Computed values

Al on Ti's site in a stack of monoclinic HfO2(010) between TiN(001) electrodes, outermost electrode layer at interface 1, site coordinated by 5 N + 1 O, 9.4×10¹³ cm⁻²
functional: GGA-PBEsol
remark: one site in one model; not checked against measurements
formation energy at the electrode's Fermi level (against fcc Al and hcp Ti): 1.60 eV

interstitial H in a stack of amorphous HfO2 and amorphous SiO2 between TiN(001) electrodes with 1.7 more O per nm², 2.3 Å from the electrode's outer plane at interface 2 (with the amorphous SiO2), 8.6×10¹³ per cm²
functional: LAK
remark: one site in one model; not checked against measurements
formation energy at the electrode's Fermi level (against H2 molecules): 0.20 eV

substitutional N at the O site in an amorphous Al2O3 stack between TaN(001) electrodes with 4.8 extra O/nm², within the amorphous Al2O3 layer, d = 8.8 Å from the electrode's outermost plane, interface 1, 3 Al neighbours, 8.0×10¹³ cm^-2
functional: LAK
remark: one site in one model; a lone defect's would differ; not checked against measurements
formation energy at the electrode's Fermi level (against N2 molecules and O2 molecules): 4.36 eV

Al_Zr substitutional defect in the TiN(001)/m-ZrO2(010)/TiN(001) heterostructure with 5.5 O/nm² in excess, in monoclinic ZrO2, 8.4 Å from the outermost electrode layer at interface 1, site with 7 O nearest neighbours, areal density 9.2×10¹³ cm⁻²
functional: r²SCAN
remark: one site in one model; not checked against measurements
formation energy at the electrode's Fermi level (against fcc Al and hcp Zr): 2.84 eV